Computed values

| formula | system | functional | remark | total ionisation cross section σ_ion for 70 eV electrons [Å²] | total ionisation cross section σ_ion for 100 eV electrons [Å²] | total ionisation cross section σ_ion for 200 eV electrons [Å²] | total ionisation cross section σ_ion for 500 eV electrons [Å²] | total ionisation cross section σ_ion for 1000 eV electrons [Å²] |
|---|---|---|---|---|---|---|---|---|
| gaseous As(vinyl)3 | name: trivinylarsine | binary-encounter-Bethe (BEB) theory on G0W0 levels//ωB97X-D3(BJ) | not checked against measurements | 20.1 | 19.2 | 14.8 | 8.46 | 5.08 |
| gaseous As(SMe)3 | name: tris(methanethiolato)arsine | binary-encounter-Bethe (BEB) theory on Hartree-Fock orbitals with an ωB97M-V threshold | not checked against measurements | 23.4 | 22.1 | 16.7 | 9.46 | 5.64 |
| gaseous AlMe3(NCMe) | name: (acetonitrile)trimethylaluminium | binary-encounter-Bethe (BEB) theory on G0W0 levels//ωB97X-D3(BJ) | not checked against measurements | 20.5 | 19.6 | 15.2 | 8.71 | 5.23 |
| gaseous Rh(O)H | name: hydridooxorhodium | binary-encounter-Bethe (BEB) theory on G0W0 levels//ωB97X-D3(BJ) | not checked against measurements | 8.17 | 8.14 | 6.80 | 4.19 | 2.59 |
| gaseous Se(SMe)2 | name: bis(methanethiolato)selenium | binary-encounter-Bethe (BEB) theory on G0W0 levels//ωB97X-D3(BJ) | not checked against measurements | 19.0 | 17.8 | 13.3 | 7.48 | 4.45 |
| gaseous SnS2 | name: tin disulfide | binary-encounter-Bethe (BEB) theory on G0W0 levels//ωB97X-D3(BJ) | not checked against measurements | 12.0 | 10.9 | 7.90 | 4.31 | 2.53 |
| gaseous MoCl(CO)2 | name: dicarbonylchloromolybdenum | binary-encounter-Bethe (BEB) theory on G0W0 levels//ωB97X-D3(BJ) | not checked against measurements; a ground state's spin is unsure | 15.0 | 14.8 | 12.0 | 7.16 | 4.38 |
| gaseous SbFCl | name: chlorofluoroantimony | binary-encounter-Bethe (BEB) theory on G0W0 levels//ωB97X-D3(BJ) | not checked against measurements | 8.73 | 8.43 | 6.64 | 3.89 | 2.36 |
| gaseous AlMe2(SMe) | name: (methanethiolato)dimethylaluminium | binary-encounter-Bethe (BEB) theory on G0W0 levels//ωB97X-D3(BJ) | not checked against measurements | 17.1 | 16.1 | 12.2 | 6.91 | 4.12 |
| gaseous ScCl2(SMe) | name: dichloro(methanethiolato)scandium | binary-encounter-Bethe (BEB) theory on G0W0 levels//ωB97X-D3(BJ) | not checked against measurements | 17.6 | 16.7 | 12.8 | 7.34 | 4.40 |
| gaseous Cu(acac)2 | name: bis(acetylacetonato)copper | binary-encounter-Bethe (BEB) theory on G0W0 levels//ωB97X-D3(BJ) | not checked against measurements | 34.1 | 34.2 | 28.8 | 17.9 | 11.1 |